Simulation summary

r2SCAN+rVV10 predicts that a surface Ga atom (bonded to 3 N, and to N of the adsorbate; 0.1 Å below the adsorbate-free surface's top heavy atom; one of 2 alike) beside intact adsorbed N2H4 on bare GaN(10-10) (coverage 1.01 per nm²) has a smallest bond length d(Ga–N) of 1.84 angstrom, a longest Ga–N bond of 1.94 angstrom and a Ga(surface)-N(adsorbate) bond distance of 2.18 angstrom.